First-principles data

(111)-oriented NpH2 surface (No. 225), slab thickness = 14.8 Å by PBEsol+SOC (remark: not the ground state) → work function φ 3.30 eV
Mo4W4Nb3, (100)-oriented film, ~14 Å thick, indexed on the ordered crystal's axes by LDA → work function φ 4.56 eV
(0001)-oriented Au2Sb surface (No. 194), slab thickness = 17.1 Å by r2SCAN → work function φ 4.67 eV
Nb3Si2 (P4/mbm), (101) surface, 9.3 Å film by r2SCAN → work function φ 3.80 eV
AuPtTi, (001)-oriented film, slab thickness of about 8 Å, indexed in the ordered cell, Au atoms nearest the surface replaced with Cu by LDA → work function φ 5.02 eV
(11-20)-oriented Cu2Hf surface (No. 191), slab thickness = 8.4 Å by r2SCAN → work function φ 4.26 eV
(101)-oriented Zr5Te4 surface (No. 87), slab thickness = 14.3 Å by SG4 → work function φ 3.35 eV
(010)-oriented CuV3 surface (No. 65), slab thickness = 3.9 Å by vdW-DF-C09 → work function φ 4.09 eV
NbS2 (No. 160), 2D slab, 2 ML by r2SCAN → work function φ 5.45 eV
(100)-oriented InZn2Au2 surface (No. 139), slab thickness = 9.2 Å by r2SCAN+D3(BJ)+SOC → work function φ 4.30 eV
PtGaS (P21), (001) surface, 8.4 Å film by LDA (remark: doubtful) → work function φ 5.23 eV
(010)-oriented Pd5Mo surface (No. 65), slab thickness = 17.4 Å by r2SCAN → work function φ 4.53 eV